First-principles data

thermal ALD of Ru on Ru(0001) from Ru(MeCp)2, then O3, doses: 10 Pa for 2 s then 100 Pa for 10 s, with 5 s purges
functional: a mean-field microkinetic model on r2SCAN+rVV10//rev-vdW-DF2 (worse than guessing on published processes)
remark: this model missed its lab check; the model has no sink for the precursor's carbon, so any that stays limits growth; no growth of Ru, with solid RuO2 favoured; that may be false, as this functional puts deposition too far uphill
net Ru loading per cycle at T = 100 °C: 0.00 atoms/nm²
net Ru loading per cycle at T = 200 °C: 0.00 atoms/nm²